Calculated properties

amorphous InGaZnO4 (cooled at 270 K/ps), In atom (bonded to 6 O at 2.05 to 2.54 Å), defect-free, quenched sample 4 by HSE06 on r2SCAN geometries (remark: such values missed their lab check, which had only other elements; a learned potential made the glass) => C_Q(¹¹⁵In) 136 MHz
clean RuAl(110) surface, surface Ru atom (bonded to H, 6 Al and 4 Ru, and to Si of the adsorbate; 0.1 Å above the adsorbate-free surface's top heavy atom; one of 2 alike) beside reacted SiH3(NEt2) (split into C4H11NSi (on Al and Ru) and 2 × H (on Ru)), θ = 1.00 nm⁻² by r2SCAN ΔSCF on r2SCAN+rVV10 geometries (remark: its lab check passed, but had no case like this; other products may be lower) => Ru 3d5/2 BE shift from the substrate signal 0.28 eV, initial-state component of the Ru 3d5/2 binding energy shift with respect to the substrate line 0.20 eV, ΔBE_final(Ru 3d5/2) vs. substrate peak 0.08 eV
α-cristobalite SiO$_2$(101) surface with a single-silanol density of 4.9 nm⁻², reaction O-HfBr3* + NH3 → O-HfBr2(NH2)* + HBr (co-reactant's ligand exchange; following O-H* + HfBr4 → O-HfBr3* + HBr; the grafted Hf is bonded to one O and one OH of the surface), 1.63 nm² surface cell by ωB97M-V//r2SCAN+rVV10 (remark: not checked against measurements) => adsorption energy prior to reaction, negative for binding -1.24 eV, energy of the separated products relative to the separated reactants 0.92 eV, reaction energy from separated reactants to separated products, best site found 0.80 eV, reaction energy to the adsorbed product state, referenced to the separated reactants, before desorption 0.50 eV, desorption energy E$_{des}$ (gaseous product) 0.43 eV
bare ruthenium(0001), reaction [C4H11O3P]* + Ru(dmbd)(CO)3 → [C4H11O3P]Ru(dmbd)(CO)2* + CO (Ru(dmbd)(CO)3 = tricarbonyl(2,3-dimethylbutadiene)ruthenium) at a full inhibitor layer of butylphosphonic acid (bound by BuPO3H2 → PC4H10O3* + ½ H2; 5.7 per nm²), less one molecule per cell,, 1.57 nm² supercell by optB88-vdW//r2SCAN+rVV10 (remark: not checked against measurements; a higher saddle may lie on the way; a spectator ligand has slipped on or left its metal; the reference layer relaxed to a lower form) => E$_{TS}$ − E(separated reactants) 2.21 eV, activation barrier from the adsorbed state 2.83 eV
(111) surface of silicon with every outermost atom terminated by a single hydrogen atom, etch step (*Si)Si(OH)3 + H2O(g) + NH3(g) → *SiH + NH3(g) + Si(OH)4(g) (H2O breaking the last Si-Si back bond, with NH3 as the proton's relay; once the site has reacted with 2 H2O), 1.15 nm² surface cell by transition-state theory on r2SCAN+rVV10 (remark: this method missed its lab check on barriers; a higher saddle may lie on the way) => log10 k (k in s⁻¹, reaction from the adsorbed state, 25 °C) -4.3, log10 k (k in s⁻¹, reaction from the adsorbed state, 250 °C) 2.0, log10 k (k in s⁻¹, reaction from the adsorbed state, 600 °C) 5.4
free-standing (100) slab of monoclinic (P21/c) HfO$_2$ with 5 cation layers, bare surfaces by r2SCAN+rVV10 (remark: not checked against measurements) => surface excess stress parallel to the cell edge of length 5.18 Å (positive values indicate tension) 1.95 N/m, in-plane surface stress normal to the 5.18 Å lattice vector (positive = tensile) 1.83 N/m, shear surface stress along the 5.18 Å cell edge (absolute value) 2.76 N/m
Sr$_3$Al$_2$Ge$_2$ in Immm, orthorhombic, r2SCAN-relaxed structure, a < b < c by PBEsol => Sharvin conductance per unit area through the (111) plane 0.232 ×10¹⁵ S/m²
Nb on the Ti site at the 180° ferroelectric domain wall on the (100) plane in tetragonal BaTiO$_3$, coherently strained on SrTiO$_3$, defect in the +1 charge state at (0.5, 0.5, 0.5) of the non-polar reference cell, areal defect density on the wall 1/65 Å⁻², flat-wall migration by HSE06 on r2SCAN+rVV10 geometries (remark: not checked against measurements; uncorrected for its images' field, which can attract the wall; may not be converged with the cell's length) => energy barrier for the domain wall to step through the defect in the easier direction 0.313 eV, activation energy for the domain wall to step through the defect (harder direction) 0.314 eV, overall DW propagation barrier across the defect site (easier direction) 0.414 eV, overall DW propagation barrier across the defect site (harder direction) 0.415 eV
H interstitial in amorphous In-Ga-Zn-O (In:Ga:Zn = 1:3:6), simulation cell of 154 atoms, sample ID 4 by HISS + transition-state theory with r2SCAN prefactors (remark: a learned potential made the glass; the activation energy is too high, to judge by measurements) => log10 D (cm²/s) at 100 °C, E$_F$ at the CBM, with trapping in charge state -1 -29.8, log10 D (cm²/s) at 200 °C, E$_F$ at the CBM, with trapping in charge state -1 -23.5, log10 D (cm²/s) at 300 °C, E$_F$ at the CBM, with trapping in charge state -1 -19.4, log10 D (cm²/s) at 400 °C, E$_F$ at the CBM, with trapping in charge state -1 -16.6
bond-breaking step MoCl$_5$* → MoCl$_4$* + Cl* on hydrogen-precovered molybdenum (110), 5.3 H nm⁻², surface cell area 1.12 nm² by optB88-vdW//rev-vdW-DF2 (remark: the same calculation in rev-vdW-DF2 missed its lab check on clean surfaces' barriers; further bonds break past the saddle; the top lies below the separated reactants or products) => E$_{TS}$ relative to the gas-phase reactant -6.27 eV
gaseous MoO3, name: molybdenum trioxide by ωB97M-V//ωB97X-D3(BJ) => proportion of O 2p character in the vertically ionised molecular orbital 98 %, r.m.s. radius of the orbital that loses an electron on vertical ionisation 1.6 Å
copper (Cu) in Fm-3m, cubic, free-standing 1.15 nm diameter [110] nanowire, 23 atoms per unit cell, T = 300 K, transport along the wire axis by RPBE on rescaled r2SCAN geometries (remark: not checked against measurements) => Sharvin conductance 14.7 G₀, ballistic conductance normalised to cross-sectional area 1.04 ×10¹⁵ S/m², (G$_{bal}$/A)/(G$_{bal}$/A)_bulk 0.926, σ/σ$_{bulk}$ in the constant relaxation time approximation with τ = τ$_{bulk}$ 0.824
amorphous Al2O3 with 7.2 F per nm², reaction Al* + F* + CH3OH(g) → Al(OCH3)* + HF(g) at a top Al atom (originally bonded to 2 O and 2 F), 1.11 nm² cell by HSE06-D3(BJ)//r2SCAN+rVV10 (remark: not checked against measurements; one patch of a glass that a learned potential made; the surface is metastable, as it has a lower form) => reaction energy of the ligand's uptake 0.02 eV
gaseous PtMe2(cod), name: (1,5-cyclooctadiene)dimethylplatinum by PBE0-D3(BJ)//ωB97X-D3(BJ) (remark: not checked against measurements; more diffuse functions might bind the anion more; the ion is at best metastable) => anion vertical detachment energy 0.16 eV
diamond-cubic Ge in Fd-3m, As on Ge's site next to As on Ge's site, at the measured lattice, charge 0, atom: As with 3 Ge at 2.47 Å, part of the defect by r2SCAN => net Bader charge on As in the ground state -0.33 e
Si-terminated fluorite NiSi2(111) roughened by 0.5 monolayer of its own atoms on random lattice sites, averaged over 2 configurations, as-cleaved spacing of 0.78 Å between the top layer and the next (Ni) layer, 151 Å² surface cell by r2SCAN + Boltzmann transport (remark: this method missed its lab check on pure metals) => diffuse scattering fraction 1 - p (0 for specular scattering) 0.712, surface-scattering contribution to the resistivity–thickness product per surface, thick-film limit 21.59 μΩ cm nm